{"formula": "the aqueous equilibrium [Cu(C3H2O4)(H2O)2]⁻ + C3H2O4²⁻ ⇌ [Cu(C3H2O4)2(H2O)]³⁻ + H2O", "case": "ligand, in any protonation state: malonate", "xc": "LC-ωPBE-D3(BJ)/SMD//B3LYP-D4 with no outer waters", "remark": "the same calculation in ωB97M-V/SMD missed its lab check; the method's mean absolute error on like measurements is 8.8 log units", "log10 of the complex formation constant at 25 °C": 3.8}
{"formula": "gaseous BMe3(NH3)⁺", "case": "doublet, cation of: amminetrimethylboron", "xc": "ωB97X-D3(BJ)", "θ_max(C–B–N) [°]": 112}
{"formula": "Al2O3 (amorphous)", "case": "one Kr atom, at one cell's bottleneck, in a ring of 5 Al and 5 O atoms, centred 1.56 Å from the nearest atom of the undisturbed glass, closest contact Kr to O 2.46 Å", "xc": "r2SCAN+rVV10", "remark": "a learned potential made the glass; bonds of the glass change; one of the path's saddles is unconfirmed, so the barrier may be too low; a lower path may be missing; the top is approximate, as no saddle converged", "distance covered in the barrier-crossing hop [Å]": 4.8, "largest net host-atom displacement for the hop across the barrier [Å]": 1.2, "migration energy E_m for that individual jump from its shallower side, computed with coarser settings [eV]": 1.28, "diffusion barrier of that individual hop from its more stable site, with coarser settings [eV]": 4.90}
{"formula": "4H-silicon carbide", "case": "Pd_{Si} defect, on the hexagonal site of Si, net spin 2 μB at charge 0 and 3 μB at charge -1", "xc": "HSE06 + one-dimensional multiphonon theory", "remark": "other routes probably dominate; such values missed their lab check badly, and real capture can be far faster", "direct multiphonon electron capture cross-section at 300 K, charge state 0 [cm²]": 1.2e-22, "direct multiphonon electron capture cross-section at 150 K, charge state 0 [cm²]": 8.2e-23, "direct multiphonon electron capture cross-section at 450 K, charge state 0 [cm²]": 3.2e-22, "direct multiphonon rate coefficient for electron capture at T = 300 K into the defect with initial charge q = 0 [cm³/s]": 2.4e-15, "E_σ for electron capture near 300 K, initial charge state q = 0 [eV]": 0.04}
{"formula": "the reaction Al(acac)Cl* → Al(acac)* + Cl* on Al/Rh-terminated RhAl(110)", "case": "acac: acetylacetonate", "xc": "optB88-vdW//rev-vdW-DF2", "remark": "this method puts whole depositions too far uphill", "energy change of the surface reaction, each species adsorbed on its own [eV]": 0.22}
{"formula": "step in which adsorbed CH3C(O)NCH2 and adsorbed O react to give adsorbed CH3C(O)NCH and adsorbed OH on Ru(10-15)", "xc": "rev-vdW-DF2", "remark": "not checked against measurements", "energy change of the surface reaction, each species adsorbed on its own [eV]": 0.38}
{"formula": "wurtzite GaN", "sg": "P63mc", "case": "Re on Ga's site, net spin 2 μB at charge +2 and 1 μB at charge +1", "xc": "DFT (r2SCAN)", "remark": "such values missed their lab check", "emission linewidth at 0 K for hole capture by the +1 charge state [eV]": 0.36}
{"formula": "gallium phosphide", "sg": "F-43m", "case": "coherent twin boundary with (111) as the twin plane, a rotation twin", "xc": "r2SCAN with an RPA correction", "remark": "not checked against measurements", "planar fault energy [mJ/m²]": 19.6}
{"formula": "a-In-Zn-O (cation ratio In:Zn = 1:5)", "case": "O atom (bonded to 4 Zn; 2.59 Å from the defect) at interstitial H (charge -1; as H on metal; nearest metals Zn at 1.7 Å, Zn at 1.9 Å, Zn at 2.3 Å, Zn at 2.6 Å and Zn at 3.1 Å)", "xc": "LAK on r2SCAN geometries", "remark": "such values missed their lab check; a learned potential made the glass; usually not the lowest form at this charge", "¹⁷O C_Q [MHz]": -1.11}
{"formula": "α-AlF3(11-20)", "case": "reaction Al* + 3 F* + SiH4(g) → Al vacancy + AlHF2(g) + SiH3F(g) at a top Al atom (originally bonded to 5 F), 1.39 nm² cell", "xc": "ωB97M-V//r2SCAN+rVV10", "remark": "r2SCAN+rVV10 missed its lab check on which materials etch", "energy change of the overall reaction per etched atom [eV]": 4.46}
{"formula": "gaseous GaF(OH)⁻", "case": "singlet, anion of: fluoro(hydroxo)gallium", "xc": "ωB97X-D3(BJ)", "q_Hirshfeld(Ga) [e]": -0.11, "q_Hirshfeld(F) [e]": -0.46, "total Hirshfeld charge on the hydroxido ligand [e]": -0.43}
{"formula": "the reaction RuCp2* → Ru(Cp)* + (Cp)* on Al-terminated RuAl(100)", "xc": "RPBE//rev-vdW-DF2", "remark": "the saddle is mainly another motion than the bond's breaking", "apparent activation barrier, referenced to the gas-phase reactant [eV]": 2.23}
{"formula": "polar o-ZrO2 with 6.25% of the cations replaced by Nd and 1.56% of the O sites left vacant as compensation", "case": "stress-free, one quasi-random Zr30Nd2O63 cell", "xc": "DFT (LDA)", "remark": "not checked against measurements", "⟨ε_∞⟩": 5.43}
{"formula": "2×1-reconstructed Si(100) slab with both atoms of every dimer singly H-terminated", "case": "Si atom (in C3H9Si; bonded to 3 C, and to Si of the surface) of the adsorbed product of the step Si-H* + SiMe3(NMe2) → Si-SiMe3* + HNMe2, coverage 0.85 per nm²", "xc": "HSE06 ΔSCF on r2SCAN+rVV10 geometries", "remark": "its lab check passed, but had no case like this; the product may have lower forms", "E_B(Si 2p3/2) (adsorbate-free surface E_vac = 0, calibrated to one experimental line) [eV]": 104.52, "Si 2p3/2 binding energy shift relative to the substrate peak [eV]": 0.61}
{"formula": "Al3Y", "sg": "P6_3/mmc", "case": "Al_{Y} defect", "xc": "DFT (r2SCAN)", "relaxation volume V_rel calculated with a supercell of 288 lattice sites [Å³]": -12.6, "d_min(defect–Al) [Å]": 2.91, "Q_Bader(Al), defect atom [e]": 0.18}
{"formula": "*CH3CHC → *CH2CHC + *H on the Co/Si-terminated CoSi(100) facet", "xc": "optB88-vdW//rev-vdW-DF2", "remark": "the same calculation in rev-vdW-DF2 missed its lab check", "transition-state energy relative to the adsorbed reactant [eV]": 0.65}
{"formula": "O3 on fluorinated anatase-phase TiO2(101) with terminal and bridging F densities of 5.2 and 5.2 nm⁻²", "case": "coverage 0.86 per nm², intact", "xc": "HSE06-D3//r2SCAN+rVV10", "remark": "not checked against measurements", "binding energy to the surface (negative if bound) [eV]": -0.17}
{"formula": "an isolated pair of neutral Si and Ru atoms", "case": "lowest electronic state found, relative to the separate atoms", "xc": "scalar-relativistic ωB97M-V", "remark": "not checked against measurements", "energy relative to the separated atoms at R = 0.5 Å [eV]": 1157.6, "energy relative to the separated atoms at R = 0.6 Å [eV]": 659.8, "energy relative to the separated atoms at R = 0.7 Å [eV]": 400.8, "energy relative to the separated atoms at R = 0.8 Å [eV]": 251.4, "energy relative to the separated atoms at R = 0.9 Å [eV]": 158.0, "energy relative to the separated atoms at R = 1 Å [eV]": 97.26}
{"formula": "Si dangling bond (backed by three N) with added S near the interface of SiO2 on Si3N4", "case": "2.0 Å into the amorphous Si3N4 from interface 1", "xc": "HISS", "remark": "one site in one model; shallow levels aren't counted; a lower structure may be missing; the passivant also bonds to other atoms", "stable charge state at the VBM of amorphous Si3N4 [e]": 1, "defect charge state with the Fermi level at the conduction band edge of amorphous Si3N4 [e]": -1}
{"formula": "4-formula-unit SrTiO3 perovskite supercell with 1 Ba substituted for Sr", "case": "(001) film clamped to the lattice of SrMoO3, space group Pmm2, pseudocubic axes a ≤ b", "xc": "DFT-PBEsol", "remark": "not checked against measurements; for one orientation of the dopants; the cell is polar, so this may be a frozen ferroelectric's response; its symmetry isn't settled; omits the quantum motion that keeps real SrTiO3 non-polar; includes local shifts around the defects", "polarization P from ionic displacements and formal charges [μC/cm²]": 20.7}
{"formula": "copper", "sg": "Fm-3m", "case": "substitutional-interstitial F-O pair (F on the Cu site), 108-site supercell", "xc": "RPBE on rescaled r2SCAN geometries", "remark": "not checked against measurements; the interaction reaches far, so further shells and periodic images may matter", "binding energy of the lowest-energy configuration found (positive = attractive) [eV]": 0.631}
{"formula": "beta-silicon nitride", "case": "Ag_{Si} defect", "xc": "DFT (r2SCAN)", "remark": "this charge state isn't settled", "net atomic charge of Ag from Bader analysis, defect charge state 0 [e]": 0.95, "net atomic charge of Ag from Bader analysis, defect charge state -1 [e]": 0.88}
{"formula": "amorphous SiO2 with 4.1 OH per nm²", "case": "reaction O-H* + Mo(C6H6)2 → O-Mo(C6H6)(C6H6·H)* at a full inhibitor layer of acetic acid (bound by AcOH + OH* → C2H3O2* + H2O; 3.4 per nm²), 1.45 nm² cell", "xc": "r2SCAN+rVV10", "remark": "one patch of a glass that a learned potential made; the slab has a lower form", "transition-state Bader charge of the reacting O atom [e]": -1.52, "transition-state Bader charge of the reacting H atom [e]": 0.38, "transition-state Bader charge of the reacting Mo atom [e]": 1.36, "transition-state Bader charge of the reacting C atom [e]": -0.29}
{"formula": "reaction MoF5* + SiCl3* → MoF4* + SiCl3F* on Si-terminated hexagonal MoSi2(10-11)", "xc": "rev-vdW-DF2", "remark": "further bonds break past the saddle", "TS Mo···F distance (bond cleavage) [Å]": 2.06, "fluorine-silicon distance in the activated complex (bond being formed) [Å]": 2.43, "TS imaginary mode frequency with a frozen slab (absolute value) [cm⁻¹]": 192, "net Bader charge of the adsorbate at the transition state [e]": -2.14, "ZPE correction to E_a,fwd [eV]": -0.04}
{"formula": "low-density amorphous InGaZnO4 (4.75 g/cm³)", "case": "In atom (neighbours O at 2.04, 2.09 and 2.18 Å; nearest metal Zn at 2.77 Å; 3.41 Å from the defect) with the most spin in its sphere at an O vacancy holding one H (charge 0; as H on metal; the missing O was bonded to 2 In and 1 Ga; nearest metals Ga at 1.7 Å, In at 1.9 Å, Ga at 3.3 Å, In at 3.4 Å and Zn at 3.7 Å)", "xc": "DFT (r2SCAN)", "remark": "a learned potential made the glass; this form is never the stable one in HSE06", "local s spin magnetization inside the PAW sphere [electrons]": 0.205, "p-orbital spin population in the atom's PAW sphere [electrons]": 0.107, "atomic d spin population ρ_d within the PAW radius [electrons]": -0.006}
{"formula": "the gas-phase dissociation SiCl2(NEtMe)⁻ → SiCl(NEtMe) + Cl⁻", "xc": "ωB97M-V//ωB97X-D3(BJ)", "remark": "not checked against measurements", "dissociation energy at 0 K [eV]": 1.40}
{"formula": "an O vacancy with added NH near the interface of amorphous Al2O3 on amorphous InGaZnO4", "case": "0.2 Å into the amorphous InGaZnO4 from interface 1", "xc": "hybrid DFT (HSE06)", "remark": "one site in one model; the glass itself may hold the carrier; the passivant doesn't stay bonded at the defect; includes a wider rearrangement of the stack; an unsure charge correction; this method missed its lab check", "Fermi level above the amorphous InGaZnO4 VBM at which charge states +3 and 0 have equal formation energy [eV]": 1.79}
{"formula": "germanium", "sg": "Fd-3m", "case": "coherent twin boundary with (111) as the twin plane, with 2×10²⁰ free electrons per cm³", "xc": "PBEsol on r2SCAN geometries", "remark": "not checked against measurements", "planar fault energy [mJ/m²]": 32.1}
{"formula": "host O atom near the interface of a-Al2O3 on a-In3GaZn2O8", "case": "0.4 Å into the amorphous Al2O3 from interface 2, total charge +1, reaction: O-H → H on another O, sought towards the channel's middle", "xc": "HISS + transition-state theory with a kT/h prefactor", "remark": "one path at one site in one model; not checked against measurements", "decadic logarithm of the forward rate constant in 1/s, corrected for zero-point energy, at 125 °C": 5.3, "decadic logarithm of the forward rate constant in 1/s, corrected for zero-point energy, at 400 °C": 8.6, "common logarithm of the zero-point-corrected back-reaction rate in s⁻¹ at 125 °C": -1.8, "common logarithm of the zero-point-corrected back-reaction rate in s⁻¹ at 400 °C": 4.4}
{"formula": "Y-Ta co-doped m-ZrO2 (P21/c), 3.12 cat% Y and 3.12 cat% Ta", "case": "stress-free, one quasi-random Zr30YTaO64 cell", "xc": "r2SCAN+rVV10", "mean static dielectric constant at fixed strain": 20.0, "minimum principal value of the static relative permittivity tensor at fixed strain": 16.2, "intermediate principal static dielectric constant (strain-clamped)": 21.0, "largest principal static ε_r at constant strain": 22.7}
{"formula": "beta-gallium oxide", "sg": "C2/m", "case": "Li_{i} defect, in its lowest form at each charge", "xc": "DFT (r2SCAN)", "remark": "not checked against measurements", "relaxation volume in charge state +1 with the Fermi level at the valence band maximum [Å³]": 5.9, "relaxation volume (charge state +1, electron reservoir at the CBM) [Å³]": 13.1, "rate of change of the formation energy with equibiaxial tensile strain in (001), charge +1, Fermi level at the top of the valence band [meV/%]": -147, "slope of defect formation energy vs. tensile strain, uniaxial stress along [100], charge +1, Fermi level at the valence band edge [meV/%]": -92}
{"formula": "a-In-Zn-O (cation ratio In:Zn = 1:2)", "case": "O atom (bonded to 3 In and 1 Zn at 2.05 to 2.20 Å), defect-free, quenched sample 2", "xc": "DFT (r2SCAN)", "remark": "such values missed their lab check; a learned potential made the glass", "¹⁷O C_Q [MHz]": 2.23, "η (EFG)": 0.77}